Simulation summary

gaseous La(OH)(OiPr)2⁻, doublet, anion of: hydroxodiisopropoxolanthanum | ωB97X-D3(BJ) | distance from the lanthanum centre to a ligand oxygen atom: 2.227 Å | O-La-O bond angle (min.): 105 degrees | max. bond angle O-La-O: 109 degrees